crystal  symmetry  theory  remark  heat of formation [eV per atom]
ordered BaCoSi₀.₅Ge₀.₅  Imma  r²SCAN  doubtful: it includes the strain energy of another functional's geometry  -0.38
YCu2O4  I41/a  optPBE-vdW  doubtful: it includes the strain energy of another functional's geometry  -1.89
Ba6NO3F2  C2/m  SevenNet-0 (machine-learned potential)  -  -2.34
strontium yttrium gold selenide SrYAuSe₃  P2₁/m  GAM  doubtful: it includes the strain energy of another functional's geometry  -1.09
ordered Ag₂HgGeTe₁.₅S₀.₅Se₂  P1  PET-OMat-S+D3(BJ) (machine-learned potential)  -  -0.11
Y-Zr-Zn compound YZrZn₂  Fm3̄m  PET-MAD-S 1.6 (machine-learned potential)  -  -0.29
Ti4Rh5Al  P4/mmm  AM05  doubtful: it includes the strain energy of another functional's geometry  -0.82
Ta2WMoP4  P-6m2  mBEEF  doubtful: it includes the strain energy of another functional's geometry  -0.63
La3ScO6  R-3  revTPSS  doubtful: it includes the strain energy of another functional's geometry  -3.46
LaCdInGaAl₄  P4mm  rSCAN  doubtful: it includes the strain energy of another functional's geometry  -0.19
Cd-Zr-Sc-Bi compound Cd₄ZrSc₃Bi₄  I4̄2m  r²SCAN  -  -0.38
Sr-Ca-Pd-Ga compound SrCaPd₆Ga  Cm  r2SCAN+rVV10  -  -0.63
Al₂Ti₂GeO₉  C2/m  MACE-MPA-0 (machine-learned potential)  -  -2.68
ordered Zr₀.₅Ti₀.₅VMo₂N₄  C2/m  HSE06  -  -0.82
Ca-Ir-Sn compound Ca₃Ir₄Sn₄  I4̄3m  GGA-PBEsol  -  -0.48
WSnS2Te2  Cm  r²SCAN  doubtful: it includes the strain energy of another functional's geometry  -0.13
ordered Cd₀.₈Hg₀.₂Te₀.₂S₀.₂Se₀.₆  Pm  GGA-PBEsol  -  -0.45
Ba-Mg compound Ba₅Mg  C2/m  MACE-MPA-0 (machine-learned potential)  -  0.01
Ir-Ni-Cu-Al compound IrNi₃CuAl₅  P4mm  r2SCAN+rVV10  -  -0.65
ordered Hf₀.₂₅Zr₀.₇₅MoSi  Pm  r²SCAN  -  -0.76
Pt-Pb compound Pt₃Pb₇  Im3̄m  PET-OMAD-S (machine-learned potential)  -  -0.09
Zr-Co-Ni-Bi compound Zr₄CoNi₃Bi₄  P4̄3m  r²SCAN  -  -0.39
Y-Pd-Ni-In compound YPdNiIn  F4̄3m  N12  doubtful: it includes the strain energy of another functional's geometry  -0.60
Pt-Co-Rh-Al compound PtCo₃Rh₂Al₆  Amm2  HSE06  doubtful: it includes the strain energy of another functional's geometry  -0.94